Simulation summary

With ωB97M-V/SMD//B3LYP-D4, we obtain for F⁻-induced Si–O bond scission in Si(OSiH3)(CH3)2–OSiH3 (low-k SiCOH cluster model) in aqueous solution (microsolvated by 3 extra waters, 1 mol/L etchant, associative route) (remark: this method missed its lab check) a ΔG‡ at 25 °C (maximum rise in G from the reactants or any prior minimum) of 82.4 kJ/mol, a common logarithm of the transition-state theory (TST) rate per bond per second in 1 molar etchant at 25 °C of -1.6 and a log_10 of the per-bond second-order Eyring rate constant (M⁻¹ s⁻¹) at 25 °C in the dilute limit of -1.6.
With r2SCAN-D4/SMD//B3LYP-D4, we obtain for the aqueous Si(OH)3-OSi(OH)3 + H3PO4 reaction (Si–O cleavage, SiO2 cluster model) (microsolvated by 4 extra waters, 1 mol/L etchant, associative route) (remark: this method missed its lab check) a ΔG‡ at 25 °C (maximum rise in G from the reactants or any prior minimum) of 60.4 kJ/mol and a common logarithm of the transition-state theory (TST) rate per bond per second in 1 molar etchant at 25 °C of 2.2.
Calculations on F⁻-induced Si-Ge bond rupture with NH4⁺ present in the SiH3-GeH3 cluster model of SiGe in aqueous media (3 more waters included explicitly, 1 mol dm⁻³ etchant with its components already associated, proceeds associatively) with LC-ωPBE-D3(BJ)/SMD//B3LYP-D4 (remark: this method missed its lab check; ωB97M-V's barriers for Ge and SiGe are far above those from measured etch rates) yield a ΔG‡ at 25 °C (maximum rise in G from the reactants or any prior minimum) of 91.6 kJ/mol and a log10 of the reaction rate per bond in 1/s from the Eyring equation at 25 °C with the preassociated etchant complex at 1 M of -3.2.
Calculations on the aqueous-phase hydrolysis of the Ge-O linkage by H3O⁺ in the Ge(SiH3)3-OH cluster representing SiGe (microsolvated by 3 extra waters, 1 mol/L etchant, associative route) with PBE0-D3(BJ)/SMD//B3LYP-D4 (remark: this method missed its lab check) yield a ΔG‡ at 25 °C (maximum rise in G from the reactants or any prior minimum) of 35.8 kJ/mol and a common logarithm of the transition-state theory (TST) rate per bond per second in 1 molar etchant at 25 °C of 6.5.
With LC-ωPBE-D3(BJ)/SMD//B3LYP-D4, we obtain for cleavage of Hf-O in Hf(OH)3-OTi(OH)3 (cluster model for doped/mixed HfO2) by HCl, in water (explicit solvation by 3 further H2O, 1 mol/L etchant with its constituents already together, a pathway other than the lowest identified, initiated by coordination of the new group to the metal) (remark: this method missed its lab check; the metal has fewer neighbors than in many solids, so may react far more easily than its film; the metal may hold too few waters; ωB97M-V's barriers on metals are below measured ones; forms with a further bridge, which can be much lower, were left out) a ΔG‡ at 25 °C (maximum rise in G from the reactants or any prior minimum) of 72.2 kJ/mol.
Calculations on the silicon nitride wet-etch step in which water, aided by H3PO4, cleaves the Si-N bond of the model cluster Si(OH)3-NHSi(NH2)3 in aqueous solution (microsolvated by 3 extra waters, 1 mol/L etchant, associative route) with LC-ωPBE-D3(BJ)/SMD//B3LYP-D4 (remark: this method missed its lab check; ωB97M-V's Si-N barriers are far below those from measured etch rates) yield a ΔG‡ at 25 °C (maximum rise in G from the reactants or any prior minimum) of 60.5 kJ/mol and a common logarithm of the transition-state theory (TST) rate per bond per second in 1 molar etchant at 25 °C of 2.2.
With ωB97M-V/C-PCM//B3LYP-D4, we obtain for the cleavage of the Si–O bond by aqueous F⁻ in the Si(OSiH3)F2-OSiH3 cluster model of SiO2 (2 additional explicit water molecules, 1 M etchant, associative mechanism, second alternative to the lowest pathway found) (remark: this method missed its lab check; rough, as a constrained structure stands in for a saddle) a ΔG‡ at 25 °C (maximum rise in G from the reactants or any prior minimum) of 65.1 kJ/mol.
Calculations on the aqueous Si(OH)3-OSiH3 + H3PO4 reaction (Si–O cleavage, SiO2 cluster model) (microsolvated by 4 extra waters, 1 mol/L etchant, associative route) with ωB97M-V/SMD//B3LYP-D4 (remark: this method missed its lab check) yield a ΔG‡ at 25 °C (maximum rise in G from the reactants or any prior minimum) of 72.1 kJ/mol, a common logarithm of the transition-state theory (TST) rate per bond per second in 1 molar etchant at 25 °C of 0.2 and a log_10 of the per-bond second-order Eyring rate constant (M⁻¹ s⁻¹) at 25 °C in the dilute limit of 0.2.
Calculations on the aqueous oxidation of the Si-Si bond of SiH(OSiH3)2-SiH3 (a cluster model of silicon's native oxide) by H2O2 with NH3 (3 further explicit waters, etchant at 1 mol/L, its parts already together, multistep oxidation) with ωB97M-V/C-PCM//B3LYP-D4 (remark: this method missed its lab check; rough, as its top isn't a saddle) yield a ΔG‡ at 25 °C (maximum rise in G from the reactants or any prior minimum) of 66.5 kJ/mol and a log10 of the reaction rate per bond in 1/s from the Eyring equation at 25 °C with the preassociated etchant complex at 1 M of 1.1.
Calculations on the aqueous InCl2(H2O)-NHIn(OH)2(H2O) + H3PO4 reaction (In–N cleavage, InN cluster model) (3 additional explicit water molecules, 1 M etchant, alternative to the lowest pathway found, incoming group binds to the metal first) with LC-ωPBE-D3(BJ)/SMD//B3LYP-D4 (remark: this method missed its lab check; the metal has fewer neighbors than in many solids, so may react far more easily than its film; the metal may hold too few waters; ωB97M-V's barriers on metals are below measured ones; forms with a further bridge, which can be much lower, were left out) yield a ΔG‡ at 25 °C (maximum rise in G from the reactants or any prior minimum) of 76.3 kJ/mol.
Calculations on the aqueous-phase oxidation of SiH2(SiH3)-SiH3 (a model cluster for silicon) by HO2⁻ at the Si-Si bond (multistep oxidation, 1 extra explicit water, 1 M etchant) with PBE0-D3(BJ)/SMD//B3LYP-D4 (remark: this method missed its lab check; with so few waters the barrier may be far off) yield a ΔG‡ at 25 °C (maximum rise in G from the reactants or any prior minimum) of 30.6 kJ/mol and a common logarithm of the transition-state theory (TST) rate per bond per second in 1 molar etchant at 25 °C of 7.4.
Calculations on the aqueous cleavage of the Si-Sb bond of Si(OH)3-SbH2 (a cluster model of antimony-doped silicon) by water (3 additional explicit water molecules, pure water, associative mechanism) with r2SCAN-D4/SMD//B3LYP-D4 (remark: this method missed its lab check) yield a ΔG‡ at 25 °C (maximum rise in G from the reactants or any prior minimum) of 57.0 kJ/mol and a log₁₀(k_TST/s⁻¹) per bond (pure H₂O, 25 °C) of 2.8.
Calculations on the aqueous cleavage of the Ti-N bond of Ti(OOH)(OH)2-NHTi(OH)3 (a cluster model of titanium nitride in peroxide) by H3PO4 (3 further explicit waters, etchant at 1 mol/L, a path on which the metal first binds the new group) with r2SCAN-D4/SMD//B3LYP-D4 (remark: this method missed its lab check; the metal has fewer neighbors than in many solids, so may react far more easily than its film; the metal may hold too few waters; ωB97M-V's barriers on metals are below measured ones; forms with a further bridge, which can be much lower, were left out) yield a ΔG‡ at 25 °C (maximum rise in G from the reactants or any prior minimum) of 47.4 kJ/mol and a common logarithm of the transition-state theory (TST) rate per bond per second in 1 molar etchant at 25 °C of 4.5.
With ωB97M-V/SMD//B3LYP-D4, we obtain for the SiF3-Si(GeH3)3/OH⁻ etch reaction (SiGe cluster model, Si-Si bond breaking, aqueous) (microsolvated by 3 extra waters, 1 mol/L etchant, associative route, not the most favorable path found) (remark: this method missed its lab check) a ΔG‡ at 25 °C (maximum rise in G from the reactants or any prior minimum) of 53.7 kJ/mol.
Calculations on Si–Si bond cleavage in the silicon cluster model SiH2(OH)-SiH3 by HF and H3O⁺ in aqueous solution (3 more waters included explicitly, 1 mol dm⁻³ etchant with its components already associated, proceeds associatively) with DLPNO-CCSD(T)/CBS//B3LYP-D4 plus ωB97M-V/SMD solvation (remark: this method missed its lab check) yield a ΔG‡ at 25 °C (maximum rise in G from the reactants or any prior minimum) of 115.2 kJ/mol and a log10 of the reaction rate per bond in 1/s from the Eyring equation at 25 °C with the preassociated etchant complex at 1 M of -7.4.
With ωB97M-V/C-PCM//B3LYP-D4, we obtain for the aqueous HfF3-OHf(OH)3 + HF reaction (Hf–O cleavage, HfO2 cluster model) (pathway with the entering group first bound to the metal, at 1 M etchant with 3 more explicit waters) (remark: this method missed its lab check; the metal has fewer neighbors than in many solids, so may react far more easily than its film; the metal may hold too few waters; ωB97M-V's barriers on metals are below measured ones; forms with a further bridge, which can be much lower, were left out) a ΔG‡ at 25 °C (maximum rise in G from the reactants or any prior minimum) of 73.0 kJ/mol and a common logarithm of the transition-state theory (TST) rate per bond per second in 1 molar etchant at 25 °C of 0.0.
With LC-ωPBE-D3(BJ)/SMD//B3LYP-D4, we obtain for the Si–O bond-breaking step in the wet etching of SiO2 (modeled by the Si(OSiH3)3-OSiH3 cluster) by aqueous HF with HCl (3 more waters included explicitly, 1 mol dm⁻³ etchant with its components already associated, proceeds associatively) (remark: this method missed its lab check) a ΔG‡ at 25 °C (maximum rise in G from the reactants or any prior minimum) of 73.0 kJ/mol and a log10 of the reaction rate per bond in 1/s from the Eyring equation at 25 °C with the preassociated etchant complex at 1 M of 0.0.
With r2SCAN-D4/SMD//B3LYP-D4, we obtain for the aqueous oxidation of the Cd-S bond of Cd(OH)(H2O)2-SH (a cluster model of CdS) by H2O2 (3 further explicit waters, etchant at 1 mol/L, multistep oxidation) (remark: this method missed its lab check; the metal has fewer neighbors than in many solids, so may react far more easily than its film; the metal may hold too few waters; ωB97M-V's barriers on metals are below measured ones) a ΔG‡ at 25 °C (maximum rise in G from the reactants or any prior minimum) of 68.5 kJ/mol and a common logarithm of the transition-state theory (TST) rate per bond per second in 1 molar etchant at 25 °C of 0.8.
With LC-ωPBE-D3(BJ)/SMD//B3LYP-D4, we obtain for the aqueous cleavage of the Si-Ge bond of Si(OH)-Ge at a corner of a ten-atom cage cut from silicon and capped with H, as on a (111) face, with Si elsewhere (a cluster model of SiGe) by F⁻ (3 further explicit waters, etchant at 1 mol/L, associative path) (remark: this method missed its lab check; ωB97M-V's barriers for Ge and SiGe are far above those from measured etch rates) a ΔG‡ at 25 °C (maximum rise in G from the reactants or any prior minimum) of 80.0 kJ/mol and a common logarithm of the transition-state theory (TST) rate per bond per second in 1 molar etchant at 25 °C of -1.2.
Calculations on F⁻ attack on Si(SiH3)3–H (molecular model of silicon) in water with rupture of the Si–H bond (microsolvated by 4 extra waters, 1 mol/L etchant, associative route) with r2SCAN-D4/SMD//B3LYP-D4 (remark: this method missed its lab check) yield a ΔG‡ at 25 °C (maximum rise in G from the reactants or any prior minimum) of 114.0 kJ/mol and a common logarithm of the transition-state theory (TST) rate per bond per second in 1 molar etchant at 25 °C of -7.2.
Calculations on the oxidation of the Si–H bond of SiH3-H in aqueous H2O2/NH3 solution (3 additional explicit water molecules, 1 M preassociated etchant, stepwise oxidation) with PBE0-D3(BJ)/SMD//B3LYP-D4 (remark: this method missed its lab check) yield a ΔG‡ at 25 °C (maximum rise in G from the reactants or any prior minimum) of 96.1 kJ/mol and a log10 of the reaction rate per bond in 1/s from the Eyring equation at 25 °C with the preassociated etchant complex at 1 M of -4.0.
With LC-ωPBE-D3(BJ)/SMD//B3LYP-D4, we obtain for the neutral hydrolysis of the B–O bond of the borosilicate glass model cluster B(OH)2–OSi(OH)3 in water (with 1 more explicit water, in pure H2O, adduct-forming associative path) (remark: this method missed its lab check) a ΔG‡ at 25 °C (maximum rise in G from the reactants or any prior minimum) of 79.3 kJ/mol and a log₁₀(k_TST/s⁻¹) per bond (pure H₂O, 25 °C) of -1.1.
With r2SCAN-D4/SMD//B3LYP-D4, we obtain for the aqueous oxidation of the Ge-Ge bond of Ge(OGeH3)2(GeH3)-GeH3 (a cluster model of germanium under its native oxide) by HO2⁻ (multistep oxidation in 1 M etchant with 3 extra explicit solvent waters) (remark: this method missed its lab check; ωB97M-V's barriers for Ge and SiGe are far above those from measured etch rates) a ΔG‡ at 25 °C (maximum rise in G from the reactants or any prior minimum) of 28.5 kJ/mol and a common logarithm of the transition-state theory (TST) rate per bond per second in 1 molar etchant at 25 °C of 7.8.
With ωB97M-V/SMD//B3LYP-D4, we obtain for the oxidative attack of aqueous H2O2, together with HF, on the Ge–Si bond of the SiGe model cluster GeH3-SiH3 (3 additional explicit water molecules, 1 M preassociated etchant, stepwise oxidation) (remark: this method missed its lab check; ωB97M-V's barriers for Ge and SiGe are far above those from measured etch rates) a ΔG‡ at 25 °C (maximum rise in G from the reactants or any prior minimum) of 128.4 kJ/mol and a log10 of the reaction rate per bond in 1/s from the Eyring equation at 25 °C with the preassociated etchant complex at 1 M of -9.7.